## Zr diffusion in bulk hcp Ru
RPBE results
remark: the same calculation in r2SCAN missed its lab check
migration barrier of the pair of substitutional Zr and a vacancy on Ru sites: 2.16 eV